Simulation summary

formula, case, theory, remark, Bader charge of the reacting W atom at the transition state [e], Bader charge of the reacting C atom at the transition state [e], Bader charge of the reacting S atom at the transition state [e]
bare W(110) slab, "reaction ethanedithiol → S* + C2H4* + S* + H* + H* (in which further bonds part too; ethanedithiol = 1,2-ethanedithiol), in-plane cell area 1.13 nm²", r2SCAN+rVV10, other bonds change too; the saddle covers only part of the step; the saddle may be that of another motion, 0.14, -0.06, -0.27